First-principles data

compound & symmetry & theory & calculated density [g/cc] & energy relative to the most stable decomposition products [meV per atom] & cohesive energy [eV/atom] & DOS(E$_{F}$) [per eV per atom] \\
\hline
triclinic IrN$_{2}$O$_{7}$ & P1, no. 1 & r2SCAN+rVV10 & 4.60 & 33 & 4.12 & 0.19 \\
hexagonal Pt$_{3}$Y$_{2}$Si & P6$_{3}$/mmc, no. 194 & r2SCAN meta-GGA & 10.69 & 206 & 6.09 & 0.50 \\